DFT results

DFT (r2SCAN) gives BeHgSe2 (No. 33) a c_V(298 K) of 0.243 kJ/(kg K).
r2SCAN+U+rVV10 gives Br6MoNa2 (No. 148) a c_V(298 K) of 0.348 kJ/(kg K).
DFT (r2SCAN) predicts that CrOSe (No. 12) has a c_V(298 K) of 0.427 kJ/(kg K).
r2SCAN+rVV10 predicts that CuHO5STl (No. 11) has a c_V(298 K) of 0.390 kJ/(kg K).
DFT (r2SCAN) predicts that Lu2Si2O7 (lutetium disilicate) (No. 14) has a c_V(298 K) of 0.361 kJ/(kg K).
DFT (r2SCAN) predicts that NaYGeO4 (Pnma) has a c_V(298 K) of 0.543 kJ/(kg K).
r2SCAN+rVV10 gives Cl5CsSr2 (No. 71) a c_V(298 K) of 0.396 kJ/(kg K).
r2SCAN+U predicts that AlO3V (No. 11) has a c_V(298 K) of 0.670 kJ/(kg K).
DFT (r2SCAN) gives SrPO3F (strontium monofluorophosphate) (No. 14) a c_V(298 K) of 0.567 kJ/(kg K).
DFT (r2SCAN) predicts that BaBiO(BO3) (Pnma) has a c_V(298 K) of 0.303 kJ/(kg K).
DFT (r2SCAN) gives SrSnS3 (Cmcm) a c_V(298 K) of 0.383 kJ/(kg K).
r2SCAN+rVV10 predicts that AgBiO2 (P21/m) has a c_V(298 K) of 0.246 kJ/(kg K).
r2SCAN+rVV10 predicts that As2Ba2Mn (No. 72) has a c_V(298 K) of 0.252 kJ/(kg K).
DFT (r2SCAN) predicts that BaO5Zr2 (No. 12) has a c_V(298 K) of 0.401 kJ/(kg K).
r2SCAN+rVV10 predicts that HgI2O2Pb2 (No. 12) has a c_V(298 K) of 0.180 kJ/(kg K).
r2SCAN+U predicts that olivine lithium iron(II) arsenate has a c_V(298 K) of 0.648 kJ/(kg K).